First-principles data

Formula  Space group  System  Method  Result
AgCuPdO2  P-1  -  r²SCAN  magnetic moment 0.00 Bohr magnetons per atom
Mn₃O₂(SO₄)  R3  -  r2SCAN+U  density 3.32 g/cm3; formation energy with respect to competing phases 169 meV/atom
CaCr₂Bi₂  I4/mmm  -  r²SCAN  E_form -0.20 eV atom⁻¹
Fe₃CoAl₆  P4/mmm  double counting: fixed, bands: pbesol, kelvin: 600  PBEsol+DMFT at 600 K with a fixed double counting, paramagnetic  PM-state E_gap (DMFT) 0.0 eV; m*/m_DFT from DMFT 1.92; γ_DMFT per f.u. 35.0 mJ/(mol K²); maximum persistent local moment μ_loc (one Cartesian component, paramagnetic DMFT) 1.15 μ_B; largest equal-time local moment ⟨m_z²⟩^(1/2) from dynamical mean-field theory (DMFT) 1.96 μ_B